DFT results

Within r²SCAN+rVV10, the Mn₃Ga(001)/orthorhombic perovskite BaTiO₃(010) interface is found to have a shortest distance across the interface of 1.97 Å and an interface dipole (ID) of 0.60 eV. the V₂GaC(0001)/NaH(100) interface was studied in r²SCAN+rVV10 (remark: this method failed a lab check: work of separation), where its interfacial work of separation equals 1.01 J/m2.